Q: What does r2SCAN meta-GGA give for a 2D sheet of Ge2Pb2SSe2Te (remark: doubtful)?
A: The ionization potential is 4.53 eV.

Q: What does optB88-vdW give for the (110) surface of half-Heusler LuPtBi (space group F-43m) (9.4 Å film) (remark: doubtful)?
A: The electronic DOS in a window of about ±0.2 eV centered on the Fermi energy is 0.183 states/eV per atom.